Task: estimate the LC-ωPBE result for a near-interface Si dangling bond with two C and one N back-bonds at nitrided SiO2 on 4H-SiC(11-20) (0.6 Å into the 4H-SiC from interface 1, total charge 0, reaction: Si• + HF → Si-F + H) (remark: one path at one site in one model; the products have a lower arrangement; not checked against measurements).
Answer: E$_{TS}$ − E$_{FS}$ 1.17 eV and reaction energy -0.37 eV